{"compound": "gaseous Fe(acac)2", "system": "name: bis(acetylacetonato)iron", "method": "binary-encounter-Bethe (BEB) theory on Hartree-Fock orbitals with an ωB97M-V threshold", "remark": "not checked against measurements", "8 eV total electron ionisation (EI) cross-section [Å²]": 0.0268, "10 eV total electron ionisation (EI) cross-section [Å²]": 0.409, "12 eV total electron ionisation (EI) cross-section [Å²]": 1.19, "15 eV total electron ionisation (EI) cross-section [Å²]": 2.95, "20 eV total electron ionisation (EI) cross-section [Å²]": 8.37}
{"compound": "gaseous Mg(OAc)", "system": "name: (acetato)magnesium", "method": "binary-encounter-Bethe (BEB) theory on G0W0 levels//ωB97X-D3(BJ)", "remark": "not checked against measurements", "8 eV total electron ionisation (EI) cross-section [Å²]": 0.250, "10 eV total electron ionisation (EI) cross-section [Å²]": 0.783, "12 eV total electron ionisation (EI) cross-section [Å²]": 1.30, "15 eV total electron ionisation (EI) cross-section [Å²]": 2.39, "20 eV total electron ionisation (EI) cross-section [Å²]": 4.53, "30 eV total electron ionisation (EI) cross-section [Å²]": 7.57}
{"compound": "gaseous MgO", "system": "name: magnesium monoxide", "method": "binary-encounter-Bethe (BEB) theory on G0W0 levels//ωB97X-D3(BJ)", "remark": "not checked against measurements; spin-contaminated", "8 eV total electron ionisation (EI) cross-section [Å²]": 0.0291, "10 eV total electron ionisation (EI) cross-section [Å²]": 0.437, "12 eV total electron ionisation (EI) cross-section [Å²]": 0.921, "15 eV total electron ionisation (EI) cross-section [Å²]": 1.80, "20 eV total electron ionisation (EI) cross-section [Å²]": 2.89, "30 eV total electron ionisation (EI) cross-section [Å²]": 4.05}
{"compound": "gaseous MoCp(allyl)", "system": "name: (allyl)(cyclopentadienyl)molybdenum", "method": "binary-encounter-Bethe (BEB) theory on Hartree-Fock orbitals with an ωB97M-V threshold", "remark": "not checked against measurements; a ground state's spin is unsure", "8 eV total electron ionisation (EI) cross-section [Å²]": 0.392, "10 eV total electron ionisation (EI) cross-section [Å²]": 1.30}
{"compound": "gaseous Co(CO)2(NO)(PH3)", "system": "name: dicarbonyl(nitrosyl)(phosphine)cobalt", "method": "binary-encounter-Bethe (BEB) theory on Hartree-Fock orbitals with an ωB97M-V threshold", "remark": "not checked against measurements; its ionization threshold is unsure; spin-contaminated", "8 eV total electron ionisation (EI) cross-section [Å²]": 0.0622, "10 eV total electron ionisation (EI) cross-section [Å²]": 0.494, "12 eV total electron ionisation (EI) cross-section [Å²]": 0.914, "15 eV total electron ionisation (EI) cross-section [Å²]": 1.68, "20 eV total electron ionisation (EI) cross-section [Å²]": 3.73}
{"compound": "gaseous ZrCl2(OiPr)", "system": "name: dichloro(isopropoxo)zirconium", "method": "binary-encounter-Bethe (BEB) theory on G0W0 levels//ωB97X-D3(BJ)", "remark": "not checked against measurements", "8 eV total electron ionisation (EI) cross-section [Å²]": 0.0983, "10 eV total electron ionisation (EI) cross-section [Å²]": 0.393, "12 eV total electron ionisation (EI) cross-section [Å²]": 0.848, "15 eV total electron ionisation (EI) cross-section [Å²]": 3.50, "20 eV total electron ionisation (EI) cross-section [Å²]": 8.53, "30 eV total electron ionisation (EI) cross-section [Å²]": 15.3}
{"compound": "gaseous MoCl4(PMe3)2", "system": "name: tetrachlorobis(trimethylphosphine)molybdenum", "method": "binary-encounter-Bethe (BEB) theory on Hartree-Fock orbitals with an ωB97M-V threshold", "remark": "not checked against measurements; its ionization threshold is unsure", "8 eV total electron ionisation (EI) cross-section [Å²]": 0.00457, "10 eV total electron ionisation (EI) cross-section [Å²]": 0.467, "12 eV total electron ionisation (EI) cross-section [Å²]": 1.62}
{"compound": "gaseous Ir(MeCp)(CO)", "system": "name: carbonyl(methylcyclopentadienyl)iridium", "method": "binary-encounter-Bethe (BEB) theory on G0W0 levels//ωB97X-D3(BJ)", "remark": "not checked against measurements; a ground state's spin is unsure", "8 eV total electron ionisation (EI) cross-section [Å²]": 0.228, "10 eV total electron ionisation (EI) cross-section [Å²]": 1.31, "12 eV total electron ionisation (EI) cross-section [Å²]": 2.91, "15 eV total electron ionisation (EI) cross-section [Å²]": 5.51, "20 eV total electron ionisation (EI) cross-section [Å²]": 10.8, "30 eV total electron ionisation (EI) cross-section [Å²]": 18.2}
{"compound": "gaseous Mo(NtBu)Me2", "system": "name: (tert-butylimido)dimethylmolybdenum", "method": "binary-encounter-Bethe (BEB) theory on G0W0 levels//ωB97X-D3(BJ)", "remark": "not checked against measurements", "8 eV total electron ionisation (EI) cross-section [Å²]": 0.0219, "10 eV total electron ionisation (EI) cross-section [Å²]": 0.639, "12 eV total electron ionisation (EI) cross-section [Å²]": 1.91, "15 eV total electron ionisation (EI) cross-section [Å²]": 4.98, "20 eV total electron ionisation (EI) cross-section [Å²]": 11.2, "30 eV total electron ionisation (EI) cross-section [Å²]": 19.6}
{"compound": "gaseous La(NH2)(NMe2)2", "system": "name: amidobis(dimethylamido)lanthanum", "method": "binary-encounter-Bethe (BEB) theory on Hartree-Fock orbitals with an ωB97M-V threshold", "remark": "not checked against measurements", "8 eV total electron ionisation (EI) cross-section [Å²]": 0.165, "10 eV total electron ionisation (EI) cross-section [Å²]": 0.957, "12 eV total electron ionisation (EI) cross-section [Å²]": 2.21, "15 eV total electron ionisation (EI) cross-section [Å²]": 4.56, "20 eV total electron ionisation (EI) cross-section [Å²]": 9.54, "30 eV total electron ionisation (EI) cross-section [Å²]": 16.7}
{"compound": "gaseous RuEt", "system": "name: ethylruthenium", "method": "binary-encounter-Bethe (BEB) theory on G0W0 levels//ωB97X-D3(BJ)", "remark": "not checked against measurements; a species has a lower, rearranged form", "8 eV total electron ionisation (EI) cross-section [Å²]": 0.327, "10 eV total electron ionisation (EI) cross-section [Å²]": 1.33, "12 eV total electron ionisation (EI) cross-section [Å²]": 2.60, "15 eV total electron ionisation (EI) cross-section [Å²]": 4.73, "20 eV total electron ionisation (EI) cross-section [Å²]": 7.94, "30 eV total electron ionisation (EI) cross-section [Å²]": 11.9}
{"compound": "gaseous Ga(NEtMe)3", "system": "name: tris(ethylmethylamido)gallium", "method": "binary-encounter-Bethe (BEB) theory on G0W0 levels//ωB97X-D3(BJ)", "remark": "not checked against measurements", "8 eV total electron ionisation (EI) cross-section [Å²]": 0.0542, "10 eV total electron ionisation (EI) cross-section [Å²]": 1.02, "12 eV total electron ionisation (EI) cross-section [Å²]": 2.22, "15 eV total electron ionisation (EI) cross-section [Å²]": 5.81, "20 eV total electron ionisation (EI) cross-section [Å²]": 14.1, "30 eV total electron ionisation (EI) cross-section [Å²]": 26.1}